Crystal; Space group; System; Functional; Remark; CBM depth below vacuum [eV]; observed
Bi3SbTe6; -; neutral Te vacancy (site 4 of 6) in a sheet, 20-atom cell; PBE; -; 4.37; -
Tl3Br2I; P-6m2, #187; (11-20) face, 9.1 Å film; HSE03; -; 2.59; -
GeSiN2O; Cm, #8; (010) face, 4.5 Å film; RPBE; -; 5.38; -
GaAlO3; R-3; (10-11) surface, 4.0 Å film; optB88-vdW; -; 3.85; -
InGaPSb; P3m1, #156; (11-20) face, 8.5 Å film; PBE+D3(BJ); -; 3.75; -
SrBaH4; P4/mmm, #123; (101) face, 14.1 Å film; r²SCAN; -; 2.71; -
HfPtS2Se2; Pm; sheet, 1 layer; r²SCAN; doubtful; 5.22; -
CdGeBr6; -; isolated sheet; PBEsol; -; 5.36; -
Ge2SSe; P21/m, #11; isolated sheet, 2 layers; LDA; -; 3.74; -
1T-hafnium disulphide; P-3m1, #164; isolated sheet, 3 layers; LDA; -; 5.53; -
aluminium antimonide; -; (110) face, 8.7 Å film; PBE; -; 4.08; electron affinity = 3.65 eV (single crystal, (110) face, photoelectric threshold minus gap)
Al5P3Sb2; I-4m2; (100) surface, 4.1 Å film; PBE; -; 3.90; -
Ga2PAs; Pmn21, #31; (100) face, 5.9 Å film; r²SCAN; -; 4.90; -
Cd2SSe; R3m; (11-20) surface, 4.2 Å film; rev-vdW-DF2; -; 3.97; -
SiGe; Amm2, #38; (010) face, 13.9 Å film, hydrogen-capped; PBE; -; 3.55; -
ZnWO4; P2/c; (001) surface, 9.9 Å film; HSE06@PBE; -; 4.29; -
HfSSe; P3m1; sheet, 5 layers; PBE; -; 5.10; -
GaTeCl; -; Si substituting for Ga in a sheet, 1 in 12; AM05; doubtful; 4.61; -
beta-Ge3N4; P63/m; (0001) surface, 6.2 Å film; PBE; -; 5.18; -
Zn2SSe; R3m, #160; (11-20) face, 5.9 Å film; PBE; -; 3.72; -
corundum-type rhodium sesquioxide; -; (0001) face, 9.3 Å film; HSE06@PBE; -; 4.37; -
Ge4TeS3; -; isolated sheet; PBEsol; -; 3.42; -
m-lithium metazirconate; -; (010) face, 4.5 Å film; PBE; -; 2.96; -
InGaS2; Pmn21; (100) surface, 5.7 Å film; rev-vdW-DF2; -; 4.73; -